First-principles data

According to a learned potential, on a structure that it relaxed and DFT didn't, FeGa in P4/mmm (partner: Fe(110), face: (1 0 1)) has an interfacial work of adhesion to (110)-oriented iron, with both relaxation and energies from an ML potential rather than DFT of 3.94 J m⁻², a Wad/W_coh with Fe(110) (MLIP energies and geometry, not DFT-relaxed) of 0.70 and a MLIP interfacial energy with Fe(110) (MLIP-relaxed geometry, no DFT relaxation) of 0.11 J m⁻².